Task: estimate the HSE06+D3 result for an isolated sheet of ScSiTe3 in P-31m (2-layer).
Answer: calculated minimum direct energy gap 1.700 eV